r2SCAN on HSE06 geometries predicts that a nearest-neighbor Zr_Hf–Va_O pair in m-HfO2 (charge -1, spin 1/2, on the O site with 4 Hf at a mean 2.20 Å, about C1 symmetry, nucleus: O with 4 Hf at 2.12 to 2.26 Å, 3.89 Å from the atom with the most spin) has an eQV_zz/h at the ¹⁷O nucleus of -1.35 MHz and a spin-up minus spin-down electron count in the atom's Voronoi cell of 0.042 electrons.